{"formula": "Ti6Bi2P(10-10) surface", "sg": "#189", "case": "6.3 Å film", "xc": "r2SCAN", "work function [eV]": 3.9}